Calculated properties

Sc₄GeBiTe₂ (P2/m) / DFT-r2SCAN / mean atomic volume 25 Å³ per atom